According to transition-state theory on HSE06-D3(BJ)//r²SCAN+rVV10 with a ωB97M-V cluster correction, the reaction N-H* + SnMe(NMe2)3 → N-SnMe(NMe2)2* + HNMe2 (first ligand exchange) on β-Si3N4(0001) with NH2 at 6.0 × 10¹⁴ cm⁻² and NH at 6.0 × 10¹⁴ cm⁻² (1.50 nm² cell) (remark: r2SCAN+rVV10 missed its lab check on barriers) has a log10 k for the surface reaction of the adsorbed reactant (k in s⁻¹, 100 °C) of 0.7, a log10 k for the surface reaction of the adsorbed reactant (k in s⁻¹, 200 °C) of 3.0, a log10 k for the surface reaction of the adsorbed reactant (k in s⁻¹, 300 °C) of 4.6 and a log10 k for the surface reaction of the adsorbed reactant (k in s⁻¹, 400 °C) of 5.6.
According to DD-PBE0 on HSE06 geometries, a silicon antisite on the carbon site next to vanadium at the silicon position in 4H-carborundum (4H polytype, charge -1, spin 1, on the quasi-cubic site of C and the quasi-cubic site of Si, about C3v symmetry, nucleus: Si with 3 Si at 2.17 to 2.18 Å and 1 V at 2.28 Å, part of the defect, 2.28 Å from the atom with the most spin) (remark: the isotropic part lacks core polarization) has a ²⁹Si isotropic hf coupling (Axx + Ayy + Azz)/3 of 34.8 MHz and an anisotropic ²⁹Si hyperfine constant b (A∥ = a + 2b) of -0.41 MHz.
At the HSE06 on r²SCAN geometries level, heavily Sb-doped diamond (Fd-3m, doping concentration 5.5 × 10²¹ cm⁻³, 3.12% of C lattice sites) (periodic array of neutral dopants, at the undoped r2SCAN lattice, no spin-orbit coupling) (remark: not checked against measurements) shows an impurity potential seen by electrons 0.34 eV from EC at a crystal momentum transfer of 1.25 Å⁻¹ (rms matrix element × V_cell) of 20 eV Å³.
At the rev-vdW-DF2 level, SiH2I adsorbed on a silicon-terminated NbSi2(10-12) slab precovered with 6.5 bromine atoms per nm² (1.53 nm² cell) (remark: this method missed its lab check on clean surfaces; the surface itself rearranges; the layer rearranges into a higher form than its reference, and a lower one may exist; a bond is so stretched that an adsorbate may be little more than its pieces; the clean surface was searched harder than the layer) shows a shift in adsorption energy vs. the clean surface (positive if weaker) of 1.44 eV.
According to RPBE//rev-vdW-DF2, the reaction Al(CH3)2Cl* → Al(CH3)Cl* + CH3* on Al-terminated θ-CuAl2(001) precovered with 2.2 Me-amd per nm² (1.83 nm² cell, Me-amd: N,N'-dimethylacetamidinate) (remark: the layer has a lower arrangement that the search missed; the barrier may be too high, as the path starts above the reactants' lowest state; counts from the reactant's rearranged layer; the top may be too high, as its layer is in a higher form than the reactant's) has a transition-state energy referenced to the vapor-phase reactant of 1.31 eV.
According to r²SCAN on r²SCAN+rVV10 geometries, the reaction Nb-O + HF → Nb-F + H-O of one molecule with one Nb-O bond in non-crystalline Nb2O5 (at one 1.83 Å bond picked as typical, with the attacked Nb bonded to 5 O, and the leaving O to 2 Nb at an angle of 136° to the bond) (remark: the same calculation in r2SCAN+rVV10 missed its lab check on reaction energies; a learned potential made the glass; other bonds change too; the search is unsure in glasses with a metal; the attacked bond doesn't fully break) has a reaction energy ΔE referenced to the isolated molecule and the bare glass, negative if favorable of -0.33 eV.
At the HSE06 on r²SCAN geometries level, an In atom (bonded to 5 O; to 6 O without the defect; 2.79 Å from the defect) at an O vacancy (charge 0; the missing O was bonded to 3 In; nearest metals In at 1.5 Å, In at 2.3 Å, In at 2.8 Å, In at 3.8 Å and In at 3.9 Å) in amorphous In-Ga-Zn oxide (In:Ga:Zn = 4:1:1) (remark: such values missed their lab check, which had only other elements; a learned potential made the glass; includes a lasting rearrangement of the glass) shows a quadrupole coupling constant C_Q of ¹¹⁵In of 274 MHz.
At the r2SCAN level, F-substituted α-Ga2O3 (R-3c) ([F] = 1.3×10²¹ cm⁻³, 2.08% of O sites) (periodic array of neutral dopants, at the undoped r2SCAN lattice, no spin-orbit coupling) (remark: not checked against measurements) shows a folding-corrected band slope dE/dk at the Fermi surface relative to the undoped band's of 1, a spectral weight retained by the unfolded band at EF of 98 %, a F-projected weight of the band at EF of 0.8 % and a projected weight of the undoped band on the atom to be replaced, at the Fermi surface of 1.0 %.
According to collision-limit rate theory on ωB97M-V//ωB97X-D3(BJ), the protonolysis reaction YCl3 + (CH3)2NNH2 → Y(CH3N(CH3)NH)Cl2 + HCl in the gas phase (remark: this method missed its lab check on rates; no saddle was found, and the real rate may be far lower; the pair may be trapped as a complex) has a common logarithm of an upper bound on the high-pressure-limit reaction probability per collision at 100 °C of -6.6, a common logarithm of an upper bound on the high-pressure-limit reaction probability per collision at 200 °C of -5.5, a common logarithm of an upper bound on the high-pressure-limit reaction probability per collision at 300 °C of -4.7 and a common logarithm of an upper bound on the high-pressure-limit reaction probability per collision at 400 °C of -4.2.
At the ωB97X-D3(BJ) level, the reactant adduct in the vapor-phase protolysis step TaCl5 + CH3CH2OH → Ta(CH3CH2O)Cl4 + HCl (singlet) shows a tantalum–chlorine distance for the bond that the reaction cleaves of 2.35 Å, a Ta-Cl Mayer bond order (bond broken by the reaction) of 1.05, a hydrogen–oxygen distance for the bond that the reaction cleaves of 0.97 Å, a H-O Mayer bond order (bond broken by the reaction) of 0.92, a Ta-O bond distance (bond that forms during the reaction) of 2.25 Å and a Mayer bond index of the Ta-O bond that the reaction creates of 0.38.
According to PBEsol ΔSCF on r²SCAN+rVV10 geometries, a surface Ni atom (bonded to 4 Si, and to 2 C of the adsorbate; 0.1 Å above the adsorbate-free surface's top heavy atom) beside intact adsorbed CoCp2 on bare NiSi(010), in the setting Pnma, whose b is the shortest axis (coverage 0.89 per nm²) (remark: its lab check passed, but had no case like this; the thin slab distorts; the surface is metastable, as it has a lower form; partly dissociated, with a bond stretched by over 18%; a bond of the surface opens) has a XPS chemical shift of Ni 2p3/2 from the substrate component of -0.72 eV.
According to r²SCAN on r²SCAN+rVV10 geometries, a freestanding (111) film of cubic-phase CeO2 (fluorite, space group Fm-3m) with a thickness of 5 cation layers (with 5 HF taken up on each face per 51 Å² cell) (remark: not checked against measurements) has a γ_surf (mean of both faces, relative to the crystal and free HF at 0 K) of -1.04 J/m^2, a ΔE with bulk fluorite (Fm-3m) and free HF at 0 K as references of -330.8 meV per cation and an integral adsorption energy per HF, starting from the uncovered film (negative for exothermic uptake) of -1.198 eV.
At the DD-r²SCAN level, La on Hf's site next to Y on Hf's site in HfSiO4 in I41/amd (in its lowest form at each charge) (remark: not checked against measurements) shows a relaxation volume at charge +1, Fermi level at the top of the valence band of 28.1 Å^3 and a charge-state +1 relaxation volume, Fermi level pinned to the conduction band edge of 32.0 Å^3.
According to BEEF-vdW + harmonic transition-state theory on rescaled rev-vdW-DF2 geometries and vibrations, inward hopping of N at the Rh (100) facet (the most weakly bound atom of an adsorbed layer of 10.4 N atoms/nm² (6 per cell), with the others left on the surface, from its most stable site on the surface to that up to 2.15 Å deep) (remark: not checked against measurements; metastable, as a structure with two adatoms bonded lies lower; a lower route may have been missed) has a base-10 logarithm of the rate constant in s⁻¹ at 200 °C of 5.8, a base-10 logarithm of the rate constant in s⁻¹ at 300 °C of 7.0 and a base-10 logarithm of the rate constant in s⁻¹ at 400 °C of 7.9.
According to B3LYP-D4/C-PCM, the second intermediate in the aqueous cleavage of the Zr-O bond of Zr(OH)3-OZr(OH)3 (a cluster model of ZrO2) by oxalic acid (3 further explicit waters, etchant at 1 mol/L, a path on which the metal first binds the new group; at this point: with the bond whole and a new group other than water on the metal) has a Zr(central)–O(leaving) bond length of 2.129 Å.
At the r2SCAN level, diffusion of the substitutional Ta–Ni-vacancy pair along the Σ3 (112)[1-10] STGB of CsCl-type NiAl (remark: not checked against measurements) shows an E_segr vs the same defect in bulk NiAl (<0 = bound) of -0.97 eV.